DFT results

crystal; system; theory; remark; result
thermal ALD recipe for TaSi2 on silicon-terminated TaSi2(10-12) with Ta(N(CH3)2)5 dosed before SiH3CH3; doses: 10 Pa for 2 s then 100 Pa for 10 s, with 5 s purges; a mean-field microkinetic model on r2SCAN+rVV10//rev-vdW-DF2 (worse than guessing on published processes); "this model missed its lab check; the model has no sink for the precursor's carbon, so any that stays limits growth; saturation is unsure, as dense layers rebuild the surface; no growth of TaSi2, with solid C favoured; that may be false, as this functional puts deposition too far uphill; not yet steady"; "net Si growth per cycle (200 °C) 0.0054 atoms/nm²; net Ta growth per cycle (200 °C) 0.00 atoms/nm²"
thermal AB-cycle ALD of WSi2 (A = WO2Cl2, B = Si3H8) on Si-terminated tetragonal WSi2(112); doses: 10 Pa for 2 s then 100 Pa for 10 s, with 5 s purges; a mean-field microkinetic model on RPBE//rev-vdW-DF2 (worse than guessing on published processes); "this model missed its lab check; some by-products' volatility is assumed; saturation is unsure, as dense layers rebuild the surface; no growth of WSi2, with solid SiO2 favoured; that may be false, as this functional puts deposition too far uphill; not yet steady"; "net Si growth per cycle (100 °C) 0.00 atoms/nm²; net W growth per cycle (100 °C) 0.0072 atoms/nm²; net Si growth per cycle (400 °C) -0.042 atoms/nm²; net W growth per cycle (400 °C) 0.021 atoms/nm²"
thermal ALD of TiSi2 on Si-terminated C54-TiSi2(111) from TiCpCl3, then SiHCl3, then H2; doses: 10 Pa for 2 s then 100 Pa for 10 s then 100 Pa for 10 s, with 5 s purges; a mean-field microkinetic model on r2SCAN+rVV10//rev-vdW-DF2 (worse than guessing on published processes); "this model missed its lab check; the model has no sink for the precursor's carbon, so any that stays limits growth; saturation is unsure, as dense layers rebuild the surface; etching, with solid SiC favoured; that may be false, as this functional puts deposition too far uphill; the amount may depend on the film's assumed reach"; "net Si growth per cycle (400 °C) -10 atoms/nm²; net Ti growth per cycle (400 °C) -5.0 atoms/nm²"
thermal ALD of TiSi on Si-terminated TiSi(210) (axes b < c < a) from TiBr4, then Si2H6; doses: 10 Pa for 2 s then 100 Pa for 10 s, with 5 s purges; a mean-field microkinetic model on RPBE//rev-vdW-DF2 (worse than guessing on published processes); "this model missed its lab check; no growth of TiSi; that may be false, as this functional puts deposition too far uphill"; "net Si growth per cycle (100 °C) 0.00 atoms/nm²; net Ti growth per cycle (100 °C) 0.00 atoms/nm²; net Si growth per cycle (200 °C) 0.00 atoms/nm²; net Ti growth per cycle (200 °C) 0.00 atoms/nm²; net Si growth per cycle (300 °C) 0.00 atoms/nm²; net Ti growth per cycle (300 °C) 0.00 atoms/nm²"